First-principles data

HSE06+D3(BJ) run on ordered In0.75Ga0.25Se in Cm, In-site Ge (site 3 of 3), 1 out of 12 (remark: doubtful: it includes the strain energy of another functional's geometry) finished: substitutional energy = 1.62 eV
GAM run on ordered PbZr0.5Ti0.5O3 in Cm, Zr-site Sb, 1 out of 4 (remark: doubtful: it includes the strain energy of another functional's geometry) finished: substitutional energy = 6.21 eV
SOGGA11 run on AlBa2 in I4/mmm, Al-site Zn, 1 out of 9 (remark: doubtful: it relaxed to a cell whose proportions differ from the given one's by over 8%) finished: substitutional energy = 0.14 eV
PET-OMAD-S (machine-learned potential) run on MoHfSi in P31m, Mo-site W, 1 out of 9 finished: substitutional energy = 0.33 eV